Q: What does r²SCAN give for AlGeTe₃ [P3̄1m, No. 162]?
A: The bulk modulus is 21 GPa.

Task: estimate the r²SCAN result for WZnAl₂ [I4̄m2, No. 119].
Answer: bulk modulus 161 GPa